Simulation summary

- substitutional Mg (Ni site) at the (110) twin boundary of NiSi in the MnP structure, solute coverage 1.47 atoms/nm²: DFT (r2SCAN) (remark: not checked against measurements) segregation energy from the same sort of site in bulk NiSi (negative if bound) at the most stable site -0.86 eV